Simulation summary

a-InGaZnO4 obtained at a quenching rate of 3 K ps⁻¹, Zn atom (bonded to 5 O; 3.35 Å from the defect) at an O vacancy holding one H (charge -1; as H on metal; the missing O was bonded to 2 In and 1 Ga; nearest metals Ga at 1.7 Å, In at 1.8 Å, In at 2.2 Å, Ga at 3.3 Å and Zn at 3.5 Å) by r2SCAN (remark: such values missed their lab check; a learned potential made the glass; it may ionize in a larger cell; metals trap two of the electrons, and in HSE06 such forms are almost never as stable as charge +1) -> nuclear quadrupole coupling constant C_Q of ⁶⁷Zn -18.5 MHz, asymmetry parameter η of the electric field gradient tensor 0.84